1. MoP (space group P6̄m2, no. 187), vacancy-mediated gold diffusion, replacing phosphorus, with a phosphorus-site vacancy as its partner: r²SCAN Bader charge of Au (in the lowest state) -0.82 e, magnetic moment of Au (in the lowest state) 0 μB, relaxation volume (in the lowest state) 2.7 Å³, shortest Au-Mo distance (in the lowest state) 2.58 Å, shortest Au-P distance (in the lowest state) 3.09 Å
2. Au-atom interstitial in amorphous SiCN:H film material with hydrogen concentration of 39 at.%, charge state 0, ground-state site in each structural model, averaged over models: r²SCAN (remark: the glass is a bond-switching model; charge or spin leaves the guest in some cells) Bader charge of Au -0.36 e, net spin moment 1 μB
3. AlOs (space group Pm3̄m, no. 221), vacancy-mediated gold diffusion, replacing aluminum, with an aluminum-site vacancy as its partner: r²SCAN (remark: in the lowest pair an atom of Os has filled the Al vacancy and left its own site empty) Bader charge of Au (in the lowest state) -0.63 e, magnetic moment of Au (in the lowest state) 0 μB, relaxation volume (in the lowest state) 2.6 Å³, shortest Au-Os distance (in the lowest state) 2.62 Å, shortest Au-Al distance (in the lowest state) 2.81 Å
4. an extra Au atom in organosilicate glass (SiCOH) with CH2 as a quarter of its bridges, charge 0, mean over cells: r²SCAN (remark: the glass is a bond-switching model) Bader charge of Au (at the transition state of migration) -0.11 e, net spin moment (at the transition state of migration) 1 μB, distance from Au to its nearest atom (at the transition state of migration) 2.29 Å, strain energy of the glass (at the transition state of migration) 0.62 eV
5. RhSi (space group Pnma), Au migration by the vacancy mechanism, on Si's site, paired with a vacancy of Si, axes b < a < c: r²SCAN Bader charge of Au (in the lowest state) -0.42 e, magnetic moment of Au (in the lowest state) 0 μB, relaxation volume (in the lowest state) 3.8 Å³, shortest Au-Si distance (in the lowest state) 2.49 Å, shortest Au-Rh distance (in the lowest state) 2.59 Å
6. Au atom inserted into amorphous InGaZnO₄, q = +1 e, averaged over the simulation cells: r²SCAN (remark: a learned potential made the glass) Bader charge of Au (at the start of migration) 0.41 e, net spin moment (at the start of migration) 0.0 μB, distance from Au to its nearest atom (at the start of migration) 2.00 Å, strain energy of the glass (at the start of migration) 1.53 eV